compound & space group & system & functional & remark & result \\
\hline
alpha-NaHg & - & r2SCAN-relaxed structure, c < a < b & HSE06 + Boltzmann transport with a constant relaxation time & the same calculation in r2SCAN missed its lab check on Hall coefficients for a constant mean free path; so anisotropic that a polycrystal's value can lie far from the mean & ordinary R$_{H}$ at 295 K (H ∥ a, low-field limit, negative if electron-like) -2.34 ×10⁻¹⁰ m³/C; ordinary Hall effect (OHE) coefficient in a weak b-axis magnetic field at 295 K (negative for electrons) -2.67 ×10⁻¹⁰ m³/C; initial slope dρ_H/dB of the ordinary Hall resistivity at 295 K for B ∥ c (negative if electron-like) -2.37 ×10⁻¹⁰ m³/C; directionally averaged low-field Hall coefficient R$_{0}$ at T = 295 K -2.46 ×10⁻¹⁰ m³/C \\
Pd$_{5}$Al$_{3}$ & Pbam, orthorhombic & r2SCAN-relaxed structure, c < a < b & PBEsol + Boltzmann transport with a constant mean free path & the same calculation in r2SCAN missed its lab check; a component's sign depends on the scattering that is assumed & ordinary R$_{H}$ at 295 K (H ∥ a, low-field limit, negative if electron-like) -2.52 ×10⁻¹⁰ m³/C; ordinary Hall effect (OHE) coefficient in a weak b-axis magnetic field at 295 K (negative for electrons) -5.71 ×10⁻¹⁰ m³/C; initial slope dρ_H/dB of the ordinary Hall resistivity at 295 K for B ∥ c (negative if electron-like) -4.55 ×10⁻¹⁰ m³/C; directionally averaged low-field Hall coefficient R$_{0}$ at T = 295 K -4.26 ×10⁻¹⁰ m³/C \\
Ca$_{5}$Pd$_{6}$Ge$_{6}$ & Im-3m, cubic & r²SCAN geometry & LAK + Boltzmann transport with a constant relaxation time & the same calculation in r2SCAN missed its lab check on Hall coefficients for a constant mean free path; the mean Hall coefficient's sign depends on the scattering that is assumed & low-field ordinary Hall constant at 295 K (positive if hole-like) -0.475 ×10⁻¹⁰ m³/C \\
cubic titanium carbide & - & - & RPBE + Boltzmann transport with electron-phonon scattering & the same calculation in r2SCAN missed its lab check on Hall coefficients for a constant mean free path & low-field ordinary Hall constant at 295 K (positive if hole-like) 0.663 ×10⁻¹⁰ m³/C; phonon-limited Hall mobility μ$_{H}$ at 295 K 4.8 cm²/Vs \\
V$_{8}$N & P4$_{2}$/mnm, tetragonal & r²SCAN geometry & LAK + Boltzmann transport with a constant relaxation time & the same calculation in r2SCAN missed its lab check on Hall coefficients for a constant mean free path; so anisotropic that a polycrystal's value can lie far from the mean & ordinary R$_{H}$ at 295 K (H ∥ a, low-field limit, negative if electron-like) 0.550 ×10⁻¹⁰ m³/C; initial slope dρ_H/dB of the ordinary Hall resistivity at 295 K for B ∥ c (negative if electron-like) 2.87 ×10⁻¹⁰ m³/C; directionally averaged low-field Hall coefficient R$_{0}$ at T = 295 K 1.32 ×10⁻¹⁰ m³/C \\
ordered PtCd$_{0.5}$Zn$_{0.5}$ & P4/mmm, tetragonal & r²SCAN geometry & r2SCAN + Boltzmann transport with a constant relaxation time & this method missed its lab check on Hall coefficients for a constant mean free path & ordinary R$_{H}$ at 295 K (H ∥ a, low-field limit, negative if electron-like) 0.076 ×10⁻¹⁰ m³/C; initial slope dρ_H/dB of the ordinary Hall resistivity at 295 K for B ∥ c (negative if electron-like) 1.30 ×10⁻¹⁰ m³/C; directionally averaged low-field Hall coefficient R$_{0}$ at T = 295 K 0.484 ×10⁻¹⁰ m³/C \\
La3PbC & Pm-3m & r2SCAN structure & r2SCAN + Boltzmann transport with a constant relaxation time & this method missed its lab check on Hall coefficients for a constant mean free path & low-field ordinary Hall constant at 295 K (positive if hole-like) -7.51 ×10⁻¹⁰ m³/C \\
LaCu2 & P6/mmm & r2SCAN structure & r2SCAN with spin–orbit coupling + Boltzmann transport with a constant relaxation time & the same calculation in r2SCAN missed its lab check on Hall coefficients for a constant mean free path; the mean Hall coefficient's sign depends on the scattering that is assumed & ordinary R$_{H}$ at 295 K (H ∥ a, low-field limit, negative if electron-like) -0.869 ×10⁻¹⁰ m³/C; initial slope dρ_H/dB of the ordinary Hall resistivity at 295 K for B ∥ c (negative if electron-like) -1.19 ×10⁻¹⁰ m³/C; directionally averaged low-field Hall coefficient R$_{0}$ at T = 295 K -0.977 ×10⁻¹⁰ m³/C \\
Ba$_{3}$Al$_{2}$Ge$_{2}$ & Immm, orthorhombic & structure optimized with r2SCAN, axes chosen so that c > b > a & r2SCAN + Boltzmann transport with a constant mean free path & this method missed its lab check; a component's sign depends on the scattering that is assumed; so anisotropic that a polycrystal's value can lie far from the mean & ordinary R$_{H}$ at 295 K (H ∥ a, low-field limit, negative if electron-like) 29.1 ×10⁻¹⁰ m³/C; ordinary Hall effect (OHE) coefficient in a weak b-axis magnetic field at 295 K (negative for electrons) -17.0 ×10⁻¹⁰ m³/C; initial slope dρ_H/dB of the ordinary Hall resistivity at 295 K for B ∥ c (negative if electron-like) -1.20 ×10⁻¹⁰ m³/C; directionally averaged low-field Hall coefficient R$_{0}$ at T = 295 K 3.62 ×10⁻¹⁰ m³/C \\
YNiAl$_{3}$ & Pnma, orthorhombic & r2SCAN-relaxed structure, b < a < c & HSE06 + Boltzmann transport with a constant mean free path & the same calculation in r2SCAN missed its lab check; a component's sign depends on the scattering that is assumed; so anisotropic that a polycrystal's value can lie far from the mean & ordinary R$_{H}$ at 295 K (H ∥ a, low-field limit, negative if electron-like) 2.57 ×10⁻¹⁰ m³/C; ordinary Hall effect (OHE) coefficient in a weak b-axis magnetic field at 295 K (negative for electrons) 6.52 ×10⁻¹⁰ m³/C; initial slope dρ_H/dB of the ordinary Hall resistivity at 295 K for B ∥ c (negative if electron-like) -0.372 ×10⁻¹⁰ m³/C; directionally averaged low-field Hall coefficient R$_{0}$ at T = 295 K 2.90 ×10⁻¹⁰ m³/C \\
Pt$_{3}$Tl$_{2}$ & P6$_{3}$/mmc, hexagonal & r²SCAN geometry & LAK + Boltzmann transport with a constant mean free path & the same calculation in r2SCAN missed its lab check; the mean Hall coefficient's sign depends on the scattering that is assumed & ordinary R$_{H}$ at 295 K (H ∥ a, low-field limit, negative if electron-like) -11.8 ×10⁻¹⁰ m³/C; initial slope dρ_H/dB of the ordinary Hall resistivity at 295 K for B ∥ c (negative if electron-like) 49.2 ×10⁻¹⁰ m³/C; directionally averaged low-field Hall coefficient R$_{0}$ at T = 295 K 8.53 ×10⁻¹⁰ m³/C \\
Hf$_{2}$PdH$_{2}$ & I4/mmm, tetragonal & r²SCAN geometry & HSE06 + Boltzmann transport with a constant relaxation time & the same calculation in r2SCAN missed its lab check on Hall coefficients for a constant mean free path; a component's sign depends on the scattering that is assumed & ordinary R$_{H}$ at 295 K (H ∥ a, low-field limit, negative if electron-like) -1.00 ×10⁻¹⁰ m³/C; initial slope dρ_H/dB of the ordinary Hall resistivity at 295 K for B ∥ c (negative if electron-like) 1.04 ×10⁻¹⁰ m³/C; directionally averaged low-field Hall coefficient R$_{0}$ at T = 295 K -0.322 ×10⁻¹⁰ m³/C \\
nickeline (NiAs) & P63/mmc & r2SCAN structure & LAK + Boltzmann transport with a constant relaxation time & the same calculation in r2SCAN missed its lab check on Hall coefficients for a constant mean free path; the lattice has imaginary phonons at 295 K in one or more functionals; the mean Hall coefficient's sign depends on the scattering that is assumed & ordinary R$_{H}$ at 295 K (H ∥ a, low-field limit, negative if electron-like) 0.873 ×10⁻¹⁰ m³/C; initial slope dρ_H/dB of the ordinary Hall resistivity at 295 K for B ∥ c (negative if electron-like) -0.451 ×10⁻¹⁰ m³/C; directionally averaged low-field Hall coefficient R$_{0}$ at T = 295 K 0.432 ×10⁻¹⁰ m³/C \\
Li2CdPb & F-43m & r2SCAN structure & PBEsol + Boltzmann transport with a constant mean free path & the same calculation in r2SCAN missed its lab check; the lattice has imaginary phonons at 295 K in one or more functionals & low-field ordinary Hall constant at 295 K (positive if hole-like) -7.91 ×10⁻¹⁰ m³/C \\
Ba$_{3}$Sn$_{5}$ & Cmcm, orthorhombic & r2SCAN-relaxed structure, b < a < c & PBEsol + Boltzmann transport with a constant mean free path & the same calculation in r2SCAN missed its lab check & ordinary R$_{H}$ at 295 K (H ∥ a, low-field limit, negative if electron-like) 4.18 ×10⁻¹⁰ m³/C; ordinary Hall effect (OHE) coefficient in a weak b-axis magnetic field at 295 K (negative for electrons) 8.93 ×10⁻¹⁰ m³/C; initial slope dρ_H/dB of the ordinary Hall resistivity at 295 K for B ∥ c (negative if electron-like) -3.12 ×10⁻¹⁰ m³/C; directionally averaged low-field Hall coefficient R$_{0}$ at T = 295 K 3.33 ×10⁻¹⁰ m³/C \\
Ni$_{5}$Al$_{3}$ & Cmmm, orthorhombic & r2SCAN-relaxed structure, c < a < b & PBEsol + Boltzmann transport with a constant mean free path & the same calculation in r2SCAN missed its lab check & ordinary R$_{H}$ at 295 K (H ∥ a, low-field limit, negative if electron-like) -2.80 ×10⁻¹⁰ m³/C; ordinary Hall effect (OHE) coefficient in a weak b-axis magnetic field at 295 K (negative for electrons) -3.55 ×10⁻¹⁰ m³/C; initial slope dρ_H/dB of the ordinary Hall resistivity at 295 K for B ∥ c (negative if electron-like) -2.10 ×10⁻¹⁰ m³/C; directionally averaged low-field Hall coefficient R$_{0}$ at T = 295 K -2.82 ×10⁻¹⁰ m³/C \\
HfOsP & P-62m & r2SCAN structure & HSE06 + Boltzmann transport with a constant relaxation time & the same calculation in r2SCAN missed its lab check on Hall coefficients for a constant mean free path; a component's sign depends on the scattering that is assumed; so anisotropic that a polycrystal's value can lie far from the mean & ordinary R$_{H}$ at 295 K (H ∥ a, low-field limit, negative if electron-like) 0.349 ×10⁻¹⁰ m³/C; initial slope dρ_H/dB of the ordinary Hall resistivity at 295 K for B ∥ c (negative if electron-like) 16.1 ×10⁻¹⁰ m³/C; directionally averaged low-field Hall coefficient R$_{0}$ at T = 295 K 5.59 ×10⁻¹⁰ m³/C \\
La$_{2}$C$_{2}$Cl & C2/c, monoclinic & structure optimized with r2SCAN, axes chosen so that a > c > b & r2SCAN + Boltzmann transport with a constant mean free path & this method missed its lab check; the mean Hall coefficient's sign depends on the scattering that is assumed; so anisotropic that a polycrystal's value can lie far from the mean; numerically unsure, as it hardly conducts in one direction & directionally averaged low-field Hall coefficient R$_{0}$ at T = 295 K 20.6 ×10⁻¹⁰ m³/C \\
Zr$_{6}$PtSb$_{2}$ & P-62m, hexagonal & r²SCAN geometry & PBEsol + Boltzmann transport with a constant mean free path & the same calculation in r2SCAN missed its lab check; so anisotropic that a polycrystal's value can lie far from the mean & ordinary R$_{H}$ at 295 K (H ∥ a, low-field limit, negative if electron-like) -0.544 ×10⁻¹⁰ m³/C; initial slope dρ_H/dB of the ordinary Hall resistivity at 295 K for B ∥ c (negative if electron-like) 20.1 ×10⁻¹⁰ m³/C; directionally averaged low-field Hall coefficient R$_{0}$ at T = 295 K 6.33 ×10⁻¹⁰ m³/C \\
Cu$_{2}$As & P4/nmm, tetragonal & r²SCAN geometry & r2SCAN with spin–orbit coupling + Boltzmann transport with a constant mean free path & the same calculation in r2SCAN missed its lab check & ordinary R$_{H}$ at 295 K (H ∥ a, low-field limit, negative if electron-like) 0.393 ×10⁻¹⁰ m³/C; initial slope dρ_H/dB of the ordinary Hall resistivity at 295 K for B ∥ c (negative if electron-like) 1.72 ×10⁻¹⁰ m³/C; directionally averaged low-field Hall coefficient R$_{0}$ at T = 295 K 0.835 ×10⁻¹⁰ m³/C \\
rock salt tin antimonide & Fm-3m, cubic & - & RPBE + Boltzmann transport with electron-phonon scattering & the same calculation in r2SCAN missed its lab check on Hall coefficients for a constant mean free path; without dispersion, so weakly bound layers or chains may lie too far apart; the phonons aren't converged & low-field ordinary Hall constant at 295 K (positive if hole-like) -1.26 ×10⁻¹⁰ m³/C; phonon-limited Hall mobility μ$_{H}$ at 295 K 8.8 cm²/Vs \\
Sc$_{4}$NCl$_{6}$ & Pbam, orthorhombic & r2SCAN-relaxed structure, c < a < b & LAK + Boltzmann transport with a constant mean free path & the same calculation in r2SCAN missed its lab check; so anisotropic that a polycrystal's value can lie far from the mean; numerically unsure, as it hardly conducts in one direction & ordinary R$_{H}$ at 295 K (H ∥ a, low-field limit, negative if electron-like) -18.3 ×10⁻¹⁰ m³/C; ordinary Hall effect (OHE) coefficient in a weak b-axis magnetic field at 295 K (negative for electrons) -17.8 ×10⁻¹⁰ m³/C; initial slope dρ_H/dB of the ordinary Hall resistivity at 295 K for B ∥ c (negative if electron-like) 136 ×10⁻¹⁰ m³/C; directionally averaged low-field Hall coefficient R$_{0}$ at T = 295 K 33.2 ×10⁻¹⁰ m³/C \\
CsCl-type RuGa & - & r²SCAN geometry & r2SCAN with spin–orbit coupling + Boltzmann transport with a constant mean free path & the same calculation in r2SCAN missed its lab check & low-field ordinary Hall constant at 295 K (positive if hole-like) 1.44 ×10⁻¹⁰ m³/C \\
1H-CaAlSi & P-6m2 & - & RPBE + Boltzmann transport with electron-phonon scattering & the same calculation in r2SCAN missed its lab check on Hall coefficients for a constant mean free path; the phonons aren't converged & ordinary R$_{H}$ at 295 K (H ∥ a, low-field limit, negative if electron-like) 0.107 ×10⁻¹⁰ m³/C; initial slope dρ_H/dB of the ordinary Hall resistivity at 295 K for B ∥ c (negative if electron-like) -3.50 ×10⁻¹⁰ m³/C; directionally averaged low-field Hall coefficient R$_{0}$ at T = 295 K -1.10 ×10⁻¹⁰ m³/C; phonon-limited Hall mobility at 295 K from direction-averaged transport coefficients 1.7 cm²/Vs \\